Calculated properties

[r²SCAN with HSE06 band edges] RhBi–AlN (000-1) interface (remark: this method failed its lab check): n-type barrier height = 3.90 eV, p-type barrier height = 1.71 eV
[r²SCAN+rVV10] ErAs (100)/KNbO3 (100) stack: shortest interfacial contact distance = 2.29 angstrom, interface dipole = 1.92 eV
[r²SCAN+rVV10] Si (110)/Cu2SiSe3 (010) stack: interfacial work of separation = 2.16 J/m², shortest interfacial contact distance = 2.23 angstrom, interface dipole = 0.06 eV
[r²SCAN+rVV10 with HSE06 band edges] Pm-3m VTc(100) on I4/mmm Sr4As2O(001) (remark: this method failed a lab check: a barrier's change between two metals on one substrate): n-type barrier height = 0.20 eV, p-type barrier height = 1.54 eV
[r²SCAN with hybrid band edges] a-TiO2 on SiGe3 (remark: a learned potential made the glass; this method failed its lab check): conduction band discontinuity (TiO2 relative to SiGe3) = 0.695 eV, valence band discontinuity (hole barrier) = 3.148 eV
[r²SCAN+rVV10] rhombohedral Al2O3 (01-12)/cubic TaN (100) stack (remark: an idealized interface; this method failed its lab check): inverse interface capacitance 1/C_i (ions frozen) = 0.0 m²/F, excess equivalent oxide thickness Δt_eq at fixed ionic positions = 0.0 angstrom
[r²SCAN+rVV10] R-3m As(0001) on F-43m BN(110): shortest interfacial contact distance = 3.39 angstrom, interface dipole = 0.16 eV
[r²SCAN] crystalline PtTc gate on a-ZrO2, with 2 interfacial O atoms per nm² (remark: a learned potential made the glass): metal work function after separation from the dielectric = 5.672 eV, unrelaxed interfacial separation energy per unit area = 2.455 J/m²
[r²SCAN with hybrid band edges] amorphous Hf0.9Y0.1O1.95 on 4H-SiC (remark: a learned potential made the glass): valence band discontinuity (hole barrier) = 2.115 eV
[r²SCAN+rVV10] P63/mmc PtSb(10-10) on F-43m ZnS(100): shortest interfacial contact distance = 2.56 angstrom, interface dipole = -0.18 eV
[r²SCAN+rVV10 with HSE06 band edges] ferroelectric orthorhombic ZrO2 (110)/BaSnO3 (110): VBO (ZrO2 relative to BaSnO3) = -0.10 eV, CBO (ZrO2 relative to BaSnO3) = 2.82 eV
[r²SCAN+rVV10] PdS2 (001)/TlBr (100) stack: interfacial work of separation = 0.34 J/m², shortest interfacial contact distance = 3.23 angstrom, interface dipole = 0.17 eV
[HSE] LaInO3 (100)/BaSnO3 (110) (remark: this method missed its lab check): VBO (LaInO3 relative to BaSnO3) = 0.40 eV, CBO (LaInO3 relative to BaSnO3) = 2.17 eV [experiment: the interface of BaSnO3 with LaInO3 (perovskite): conduction band offset = 1.6 eV (in size, approximate)]
[r²SCAN with HSE06 band edges] Sr5Si3–AlGaAs2 (001) interface (remark: this method failed its lab check): n-type barrier height = 1.00 eV, p-type barrier height = 0.74 eV
[r²SCAN+rVV10] CuCl (110)/Mg2Ge (110) stack: interfacial work of separation = 1.19 J/m², shortest interfacial contact distance = 2.32 angstrom, interface dipole = 0.03 eV
[r²SCAN+rVV10] PtTe2 monolayer contacted by TiC (100): unrelaxed separation energy per unit area = 0.552 J/m², interfacial spacing = 2.86 angstrom, work function Φ of the contact = 4.562 eV, VL shift on addition of the two-dimensional layer = -0.071 eV